DFT-r2SCAN run on Bi₂U [Pnma, no. 62] finished: DOS within ~0.4 eV of EF = 0.977 states/eV per atom, spin polarisation in the vicinity of the Fermi level = 53.57 %, largest local magnetic moment (spin contribution) = 2.548 μ_B; vs measured: Bi2U (Cu2Sb type, P4/nmm): ordered moment = 2.1 μB (for U, neutron diffraction)
DFT-r2SCAN run on SnGeSi7C3 [Cm], -4.5% biaxial strain in the (001) plane finished: DOS within ~0.4 eV of EF = 0.164 states/eV per atom, strain energy = 46.84 meV per atom, ⟨σ∥⟩ (tension positive) = -11.47 GPa
DFT-PBEsol run on AlAs₃Ni₁₂ [P4/mmm, no. 123] finished: DOS within ~0.4 eV of EF = 0.766 states/eV per atom, shear modulus (VRH average) = 85.29 GPa, VRH Young's modulus = 225.3 GPa, elastic constant C11 = 301.8 GPa, elastic constant C12 = 163.5 GPa, elastic constant C13 = 165.6 GPa
rVV10 run on Bi₃La₄Te [Fmmm, no. 69] finished: DOS within ~0.4 eV of EF = 0.386 states/eV per atom
DFT-r2SCAN run on Al₅Pd₃Ru₃Sn [Cmm2, no. 35], ε_biax = +1% in the (001) plane, all other strains zero finished: DOS within ~0.4 eV of EF = 0.227 states/eV per atom, strain energy = 3.808 meV per atom, ⟨σ∥⟩ (tension positive) = 4.272 GPa
DFT-PBEsol run on CoFe₂Ga₄Hf₂Ir₄Ni₃ [Fmm2, no. 42] finished: DOS within ~0.4 eV of EF = 0.614 states/eV per atom, spin polarisation in the vicinity of the Fermi level = -42.74 %, largest local magnetic moment (spin contribution) = 2.511 μ_B
DFT-r2SCAN run on Co₃FeTi₁₂ [C2/m, no. 12] finished: DOS within ~0.4 eV of EF = 1.103 states/eV per atom
r²SCAN+D3(BJ) run on ZrSeTe [P-1] finished: DOS within ~0.4 eV of EF = 0.161 states/eV per atom
DFT-HSE06 run on CoTa₁₅ [Cmmm, no. 65] finished: DOS within ~0.4 eV of EF = 0.887 states/eV per atom
r²SCAN+D3(BJ) run on Hf₂STe₃ [C2/m, no. 12] finished: DOS within ~0.4 eV of EF = 0.176 states/eV per atom
mBEEF run on CoGeMo [Pnma, no. 62] (remark: doubtful: the average over energy may be far from the value at the Fermi level itself, and can even change the other way) finished: DOS within ~0.4 eV of EF = 0.820 states/eV per atom
DFT-HSE06 run on Co₂Fe₃Mn₆Ni [Cm, no. 8], +1.5% equibiaxial strain in (001) finished: DOS within ~0.4 eV of EF = 0.753 states/eV per atom, strain energy = 7.898 meV per atom, ⟨σ∥⟩ (tension positive) = 8.179 GPa
DFT-r2SCAN run on MnCdAl2 [I4/mmm] finished: DOS within ~0.4 eV of EF = 0.313 states/eV per atom, largest local magnetic moment (spin contribution) = 3.587 μ_B, orbital contribution to the magnetic moment of the most magnetic element = 0.016 μ_B
DFT-r2SCAN run on Cu₂Mn [Cmcm, no. 63] finished: DOS within ~0.4 eV of EF = 0.299 states/eV per atom, spin polarisation in the vicinity of the Fermi level = 0.58 %, largest local magnetic moment (spin contribution) = 3.864 μ_B
BEEF-vdW run on Mo2FePt9 [P4/mmm] finished: DOS within ~0.4 eV of EF = 1.173 states/eV per atom, spin polarisation in the vicinity of the Fermi level = -5.19 %, largest local magnetic moment (spin contribution) = 3.249 μ_B
DFT-r2SCAN run on BaO₆PtRu [P312, no. 149] finished: DOS within ~0.4 eV of EF = 0.313 states/eV per atom, spin polarisation in the vicinity of the Fermi level = 81.15 %, largest local magnetic moment (spin contribution) = 1.514 μ_B
DFT-PBEsol run on Al₂PtRu [Pmmm, no. 47], P4/mmm chemical order, 33% hetero-pairs finished: DOS within ~0.4 eV of EF = 0.243 states/eV per atom, ΔE relative to the P4/mmm ordered structure (67% unlike pairs) = 26.00 meV per atom
DFT-r2SCAN run on B₁₂Lu [Fm3̄m, no. 225] finished: DOS within ~0.4 eV of EF = 0.071 states/eV per atom
mBEEF run on CaFeO₆Os [P3̄1m, no. 162], cell parameters taken from BaOsFeO₆ finished: DOS within ~0.4 eV of EF = 0.419 states/eV per atom, spin polarisation in the vicinity of the Fermi level = -38.66 %, largest local magnetic moment (spin contribution) = 2.107 μ_B
DFT (LDA) run on Hf₃PtS₄Te₄ [P2/m, no. 10] finished: DOS within ~0.4 eV of EF = 0.300 states/eV per atom
N12 run on AlCFe₂Ru [P4/mmm, no. 123], ↑↑↓ spin order finished: DOS within ~0.4 eV of EF = 0.947 states/eV per atom, spin polarisation in the vicinity of the Fermi level = -10.27 %, largest local magnetic moment (spin contribution) = 0.900 μ_B
TM run on CrMnO₈Sb₂ [Cmmm, no. 65] finished: DOS within ~0.4 eV of EF = 0.132 states/eV per atom, spin polarisation in the vicinity of the Fermi level = 78.46 %, largest local magnetic moment (spin contribution) = 3.604 μ_B
OFR2 run on CaY3Al8 [R3m] finished: DOS within ~0.4 eV of EF = 0.529 states/eV per atom
rSCAN run on C₇Si₉ [P3m1, no. 156], at 4 GPa finished: DOS within ~0.4 eV of EF = 0.189 states/eV per atom